According to DFT (LDA), trigonal W2SSeTe2 (P3m1) has a theoretical widest band gap in the vicinity of the Fermi level of 0.646 eV and a theoretical energy of the lowest unoccupied state relative to the highest occupied state of 0.646 eV.
According to DFT-PBE, the (100) orthorhombic ordered AlSe0.5S0.5 surface (Pmn21) (d_slab = 9.4 Å) has a surface energy γ of 0.57 J m-2.
According to DFT-r2SCAN, neutral V_Al in cubic Laves phase CaAl2 (24-atom supercell) has a density of states N(E) averaged over approximately EF ± 0.4 eV of 0.455 states/eV per atom.
At the DFT-PBE level, triclinic Sc8AlInN10 (P-1) shows a mass per unit volume of 4.669 g/cm³, a mean NN distance of 2.202 Å, a lattice parameter a of 5.499 Å, a b-axis lattice constant of 6.379 Å, a c-axis lattice parameter of 7.134 Å and an average distance between In and its 6 nearest neighbours of 2.314 Å.
At the DFT-PBE level, neutral Ag_i in orthorhombic Li2AgCl3 (Immm) (30-atom supercell) shows a theoretical widest band gap in the vicinity of the Fermi level of 2.163 eV and a theoretical energy of the lowest unoccupied state relative to the highest occupied state of 0.000 eV.
According to PW91, the (100) surface of Co2ZrSi2 (I4/mmm) (3.7 Å film) has a theoretical band gap Eg of 0.00 eV.
According to DFT-HSE06, MgZnSe2 (R3m) has a theoretical band gap Eg of 2.81 eV.
According to DFT-PBEsol, tetragonal ZrMo2 (I41/amd) (-0.8% biaxial strain in the (001) plane) has a lattice parameter a of 5.282 Å and a c-axis lattice parameter of 7.603 Å.
At the DFT (LDA) level, orthorhombic ordered GeS0.5Se0.5 (Pmc21) shows a mh* (harmonic average over directions) of 0.433 m_0.
At the optB88-vdW level, monoclinic Ti3PdSi4 (Pm) shows a formation enthalpy of -0.47 eV/atom.
At the HSE06@PBE level, the (11-20) trigonal ordered Cd0.5Mg0.5Te surface (P3m1) (d_slab = 6.9 Å) shows an EA of 3.13 eV.
At the DFT-PBE level, the (001) orthorhombic Hf2NbN3 surface (Immm) (d_slab = 9.5 Å) shows a workfunction of 3.04 eV.
According to DFT-HSE06, Sb_Pb in a sheet of PbSn3O4 (1 out of 4) (remark: doubtful) has a net magnetic moment of the simulation cell (spin only) of 1 Bohr magnetons.
According to DFT-r2SCAN, Hf_Ti (site 3 of 3) in trigonal Ti3Ta3Al2C4 (P3m1) (1 out of 12) has a density of states N(E) averaged over approximately EF ± 0.4 eV of 0.326 states/eV per atom.
According to DFT-PBEsol, tetragonal Na2SnBi5 (I4/mmm) (remark: doubtful: the cell and its end members may not have kept one structure) has an E_mix (ref. NaSn3 and NaBi3, both Pm-3m) of 1.383 meV/atom.
At the DFT-PBE level, the (11-20) rhombohedral Ti4C3N surface (R-3m) (d_slab = 7.6 Å) shows a workfunction of 3.70 eV.
According to PET-MAD-S 1.6 (machine-learned potential), neutral Sr_K in cubic KSrNbPO6 (F-43m) (40-atom cell, chemical potentials of the pure elements) has a formation energy of -1.27 eV.
According to DFT-PBEsol, the (11-20) hexagonal ordered Hf0.5Zr0.5N surface (P-6m2) (d_slab = 4.7 Å) has a workfunction of 3.72 eV.
According to PET-OMat-S (machine-learned potential), the (010) surface of Ga3AlPAs3 (Cm) (7.9 Å film) has a surface energy γ of 0.62 J m-2.
According to DFT-PBEsol, a neutral Al vacancy (site 2 of 6) in Al2PAs (Pm) (24-atom cell, from the pure elements) (remark: doubtful: the cell, or its vacuum, may be too small for this result) has a formation energy of 3.38 eV.
At the DFT-r2SCAN level, chalcopyrite copper gallium sulfide (remark: doubtful) shows a ⟨ε∞⟩ of 7.425 and a n∞ (orientational average) of 2.725. Experiment gives CuGaS2 (I-42d) an electronic permittivity of 6.15 (chalcopyrite) and a refractive index of 2.67 (chalcopyrite).
According to PBE+D3(BJ), a freestanding sheet of monoclinic AlVSe4 (P2/m) (1-layer) has a cleavage energy of 0.50 J m-2.
At the WC level, the (111) surface of L12 Fe3Pt (Pm-3m) (8.5 Å film) shows a density of states N(E) averaged over approximately EF ± 0.2 eV of 1.237 states/eV per atom, a spin polarization ratio near the Fermi energy of -53.93 % and a largest local spin magnetic moment μ_spin of 2.786 Bohr magnetons.
According to rev-vdW-DF2, CsSrBrCl2 (P4mm) has a bulk elastic modulus of 20 GPa.
At the DFT-PBEsol level, a neutral Ge-on-Si antisite in SiGe (Pmma) (under +3% of biaxial strain in the (010) plane ({110} on the underlying cubic axes), 32-atom cell) shows an average outward displacement of the defect's nearest neighbors of 0.041 Å and a maximum atomic displacement in the host lattice of 0.043 Å.
At the DFT-r2SCAN level, rhombohedral ordered Mg0.5Zn0.5Te (R3m) shows an average volume per atom of 31.1 Å³ per atom.
According to DFT-PBE, a neutral O vacancy (4-fold site) in LiAgTa2O6 (R3) (40-atom cell, from the pure elements) (remark: doubtful: it includes the strain energy of another functional's geometry) has a formation energy of 4.65 eV.
According to rev-vdW-DF2, a freestanding sheet of rhombohedral carbon (C) (R-3m) (3L) (remark: doubtful) has a workfunction of 4.45 eV. In the lab, C (graphene) shows a work function of 4.5 eV (monolayer, undoped).
At the PBE+D3(BJ) level, neutral V_Zr in trigonal ordered Hf0.6Zr0.4Se2 (P-3m1) (45-atom supercell) (remark: doubtful) shows a net magnetic moment of the simulation cell (spin only) of 0.200 Bohr magnetons and a largest local spin magnetic moment μ_spin of 0.021 Bohr magnetons.
At the PBE0 level, neutral V_Se (next to 3 Sb) in rhombohedral BiSbSe3 (R3m) (35-atom supercell) shows a theoretical widest band gap in the vicinity of the Fermi level of 1.402 eV and a theoretical energy of the lowest unoccupied state relative to the highest occupied state of 1.402 eV.
According to DFT-PBEsol, the (100) surface of tetragonal thallium gallium telluride (TlGaTe2) (I4/mcm) (d_slab = 8.4 Å) has an IP of 5.34 eV.
According to DFT-PBEsol, the (010) δ-cesium lead triiodide surface (d_slab = 4.8 Å) has a surface energy γ of 0.13 J m-2.